Calculated properties

According to r2SCAN and r2SCAN+rVV10, orthorhombic SnOF$_{2}$ [Pca2$_{1}$, orthorhombic] (remark: signs depend on the cell's orientation) has a Pockels coefficient (r23) of -2.35 pm/V, a Pockels coefficient (r13) of 2.15 pm/V, a Pockels coefficient (r33) of 0.50 pm/V, a Pockels coefficient (r42) of -0.41 pm/V and a Pockels coefficient (r51) of 0.06 pm/V.
According to r²SCAN, rhombohedral NaCrSe$_{2}$ [R$\bar{3}$m, rhombohedral] (at T = 300 K) has a cubic forces at classical thermal displacements percent of harmonic of 19, a four phonon percent of heat carrying phonons scattering of 16 and a tunnelling percent of conductivity of 2.
According to r2SCAN+U and HSE06, trigonal Co$_{4}$Nb$_{2}$O$_{9}$ [P$\bar{3}$c1, trigonal] has a highest polar longitudinal frequency of 769 cm-1.
According to r2SCAN+rVV10 and r2SCAN, monoclinic Cd$_{3}$Se$_{2}$S [Cc, monoclinic] (remark: signs depend on the cell's orientation) has a piezoelectric strain coefficient (d11) of 4.7 pC/N, a piezoelectric strain coefficient (d12) of -4.7 pC/N, a piezoelectric strain coefficient (d13) of 0.0 pC/N, a piezoelectric strain coefficient (d15) of 6.3 pC/N, a piezoelectric strain coefficient (d24) of 7.0 pC/N and a piezoelectric strain coefficient (d26) of -9.2 pC/N.
According to r²SCAN, monoclinic Ru$_{2}$AsP$_{3}$ [Pm, monoclinic] has a nearest neighbours (P–P) of 2.29 Å, a nearest neighbours (As–P) of 2.32 Å and a nearest neighbours (Ru–P) of 2.32 Å.
According to r²SCAN, rhombohedral MgIn$_{2}$N$_{2}$ [R$\bar{3}$m, rhombohedral] (at T = 300 K) has a median free path (heat carriers) of 35 nm, a median speed (heat carriers) of 2.8 km/s and a median lifetime (heat carriers) of 12 ps.
At the r2SCAN + SOC level, holes in InP3 [R-3m] (remark: The undoped crystal's own electrons and holes change the coefficient by 10 μV/K or more up to 10²¹ per cm³ at 300 K, up to 10²¹ at 600 K and up to 10²¹ at 900 K, and the second set's often at heavier doping and lower temperature too. Those values hang on the overlap, and on giving electrons and holes the same relaxation time. r2SCAN can close a real gap. HSE06 gives these bands no gap) shows a Seebeck coefficient at 300 K (doping 1e+18 per cm³) of 13 μV/K, a Seebeck coefficient at 300 K (doping 1e+19 per cm³) of 13 μV/K, a Seebeck coefficient at 300 K (doping 1e+20 per cm³) of 17 μV/K and a Seebeck coefficient at 300 K (doping 1e+21 per cm³) of 26 μV/K.
At the r2SCAN+rVV10 level, orthorhombic GePS [Pnna, orthorhombic] (at T = 300 K) shows a median speed (heat carriers along the worst direction) of 1.3 km/s and a median lifetime (heat carriers along the worst direction) of 44 ps.
At the HSE06 + SOC level, rhombohedral As$_{2}$SeS$_{2}$ [R$\bar{3}$m, rhombohedral] shows a undoped carriers of each sign (600 K) of 1.6e+15 per cm³ and a undoped carriers of each sign (900 K) of 1.5e+17 per cm³.
According to r2SCAN+U, trigonal LaCoIrO$_{6}$ [P312, trigonal] (at T = 600 K) has a lattice thermal conductivity of 2.7 W/(m K), an isotopically pure lattice thermal conductivity of 2.7 W/(m K), a lattice thermal conductivity in 100 nm grains of 2.4 W/(m K), a lattice thermal diffusivity of 0.92 mm²/s, an isochoric heat capacity of 2.99 MJ/(m³ K) and a heat capacity weighted anharmonic linewidth percent of frequency of 2.7.
According to r²SCAN, Ca2Mg(PO4)2·2H2O [P-1] has a static dielectric constant of 8.1.
According to r2SCAN+U+rVV10, rhombohedral CrI$_{3}$ [R$\bar{3}$, rhombohedral] (at T = 300 K) has a median speed (heat carriers along the best direction) of 1.2 km/s and a median lifetime (heat carriers along the best direction) of 15 ps.